{"compound": "scandium tantalate (ScTaO4)", "space_group": "#4", "method": "HSE06", "calculated bandgap energy [eV]": 4.67}
{"compound": "Sn2Pb13Si", "space_group": "#156", "method": "HSE06", "calculated bandgap energy [eV]": 0.00}
{"compound": "Y2Ag2MgGa2", "space_group": "#2", "system": "P-1-type ordering", "method": "HSE06", "remark": "doubtful: it includes the strain energy of another functional's geometry", "ΔE relative to the C2/m configuration [meV atom⁻¹]": 33.56}
{"compound": "tetragonal Nb4N3", "system": "+1.5% strain applied along the [110] axis", "method": "PET-OMat-S (machine-learned potential)", "cell volume per atom [Å3/atom]": 12.3}
{"compound": "Ga2SnI6", "space_group": "#146", "method": "r2SCAN+D3(BJ)", "remark": "doubtful", "effective mass of electrons [m_0]": 0.87}
{"compound": "Ca2CoPtN", "space_group": "P4/mmm", "method": "PET-OMat-S (machine-learned potential)", "remark": "without LO-TO splitting", "highest-frequency Γ mode without LO–TO splitting [cm^-1]": 885}
{"compound": "Pt7Cu", "space_group": "#225", "method": "WC", "density of states within about 0.2 eV of the Fermi energy [states/eV per atom]": 1.218}
{"compound": "Co2NiCu", "space_group": "#99", "method": "HSE06", "magnetic moment per atom [Bohr magnetons per atom]": 1.09}